Computed values

formula  symmetry  case  functional  remark  result  experiment
Ga5AlN6  P31m  (10-10) surface, 14.3 Å film  vdW-DF-C09  -  electron affinity χ 3.83 eV  -
CdZn2O3(1 0 0)  C2  15.3 Å film  PBE  -  electron affinity χ 5.06 eV  -
tetragonal BaSnF4  -  2D form, 2 layers  PBE+D3(BJ)  -  electron affinity χ 2.17 eV  -
Ge3Si3C2  P3m1  Sn substituting for Ge (next to 1 Ge and 3 Si), 1 in 12  r2SCAN  -  DOS within ~0.4 eV of E_F 0.143 states/eV per atom  -
ordered TaAs0.5P0.5(0 1 0)  Imm2  5.1 Å film  PBE  -  surface energy σ 2.58 J m-2  -
LiGaS2(1 0 0)  Pmn2_1  13.3 Å film  HSE06@PBE  -  theoretical minimum direct energy gap 3.471 eV  bulk LiGaS2 (Pna21): band gap 4.15 eV
GaBP2  R3m  S at the P position (next to 3 B and 1 Ga), under +1.6% of biaxial strain in the (0001) plane ({111} on the underlying cubic axes), 1 in 14  PBE  -  net spin magnetic moment per cell 0.926 μB; largest single-site spin moment (m_max) 0.224 μB  -
HfO2  P42/nmc  (100) surface, 3.5 Å film  r2SCAN  -  surface energy σ 1.12 J m-2  -
RbAlO2  Pna21  -  PBE  without LO-TO splitting  highest optical phonon frequency at Γ 893 cm-1  -
InGa3Al2As6  P3m1  Cd substituting for Ga (site 1 of 3), 1 in 12  PBE  -  lattice parameter a 4.120 Å; c-axis length 20.29 Å; mean dopant–neighbour distance over the 4 closest atoms 2.615 Å; relative variation of the volume per atom 0.635 %  -
SrHfO3  Cmcm  N at the O position (site 3 of 3), 4.17% N  r2SCAN  -  lattice parameter a 8.100 Å; b 8.261 Å; c-axis length 8.164 Å; mean dopant–neighbour distance over the 2 closest atoms 2.132 Å; relative variation of the volume per atom 0.515 %  -
ZrAl3  C2/m  neutral Zr vacancy defect, 32-atom cell, Al-rich  PET-OMAD-S (machine-learned potential)  -  formation energy 0.71 eV  -
CaMg2Sb2(0001)  P-3m1  14.9 Å film  HSE06@PBE  -  theoretical minimum direct energy gap 2.318 eV  -
tetragonal WO3  P4/nmm  neutral W vacancy defect, 32-atom cell, W-rich  r2SCAN  -  formation energy 18.74 eV  -
Al  -  (0001) film, about 12 Å thick  LDA  doubtful  DOS within ~0.2 eV of E_F 0.488 states/eV per atom  -
ordered In0.5Al0.5N  R-3m  -  PET-OMAD-S (machine-learned potential)  -  volume 10.4 A^3/atom  -